| Crystal | System | Theory | Remark | Result |
|---|---|---|---|---|
| non-crystalline InGaZnO4 | reaction Zn-O + HBr → Zn-Br + H-O of one molecule with one Zn-O bond, at one 1.97 Å bond picked as typical, with the attacked Zn bonded to 4 O, and the leaving O to 1 Zn, 1 Ga and 2 In at angles of 104°, 106° and 112° to the bond, in the product | r²SCAN+rVV10 | a learned potential made the glass; other bonds change too; the molecule falls apart with no barrier | Bader charge on Zn at the site of attack 1.25 e; AIM charge on the departing oxygen atom -1.33 e; Bader charge on the Br atom of the molecule -0.56 e; atoms-in-molecules (AIM) net charge of the transferred hydrogen 0.64 e |
| non-crystalline ZnSnO3 | reaction Zn-O + NH3 → Zn-NH2 + H-O of one molecule with one Zn-O bond, at one 2.01 Å bond picked for a low transition state, with the attacked Zn bonded to 4 O, and the leaving O to 2 Sn and 1 Zn at angles of 98° and 132° to the bond, before the molecule comes | r²SCAN+rVV10 | a learned potential made the glass | Bader charge on Zn at the site of attack 1.34 e; AIM charge on the departing oxygen atom -1.28 e |
| non-crystalline Zn2SiO4 | reaction Zn-O + NH3 → Zn-NH2 + H-O of one molecule with one Zn-O bond, at one 2.07 Å bond picked as typical, with the attacked Zn bonded to 4 O, and the leaving O to 1 Si and 3 Zn at angles of 98°, 113° and 121° to the bond, before the molecule comes | r²SCAN+rVV10 | a learned potential made the glass | Bader charge on Zn at the site of attack 1.30 e; AIM charge on the departing oxygen atom -1.48 e |